At the DFT-r2SCAN level, K2C3O5N4 [P21/c] shows an avg. Bader charge (K) of 0.89 e, an avg. Bader charge (C) of 0.90 e, an avg. Bader charge (O) of -0.71 e and an avg. Bader charge (N) of -0.23 e.
According to r2SCAN+rVV10, rock-salt lutetium monotelluride [Fm-3m, #225] has a dNN(Lu–Te) of 3.00 Å.